First-principles data

Crystal  System  Theory  Remark  Energy released on binding a free SH radical (positive if bound), charge 0 throughout [eV]  Energy released on binding a free SH radical, E_F at the VBM of Si0.75Ge0.25 [eV]  SH-radical binding energy, positive if bound, Fermi level at the gap center of Si0.75Ge0.25 [eV]  Binding energy (positive if bound) relative to a free SH radical, Fermi level at the CBM of Si0.75Ge0.25 [eV]
Si dangling bond (backed by two Si and one O) with added SH near the interface of SiO2 on Si0.75Ge0.25(001) strained to Si  0.8 Å into the Si0.75Ge0.25 from interface 2  HSE  one site in one model; the site was built around H, so may be tight; a lower structure may be missing; not checked against measurements  1.40  1.08  1.40  1.40